Computed values

| Formula | Space group | System | Method | Remark | Result |
|---|---|---|---|---|---|
| In5As3Sb2 | C2/m | (001) surface, 13.1 Å film | DFT (r2SCAN) | - | DOS within ~0.2 eV of EF 0.387 states/eV per atom |
| BaAu2VSe4 | No. 23 | - | DFT-PBEsol | - | DOS within ~0.2 eV of EF 0.452 states/eV per atom; spin polarization around the Fermi energy 96.43 %; largest local magnetic moment (spin contribution) 1.081 μB |
| CuAl4 | No. 166 | (10-11) surface, 9.7 Å film | DFT (LDA) | - | DOS within ~0.2 eV of EF 0.370 states/eV per atom |
| K3WS4 | No. 217 | (001) surface, 7.6 Å film | r²SCAN+SOC | doubtful | DOS within ~0.2 eV of EF 0.712 states/eV per atom |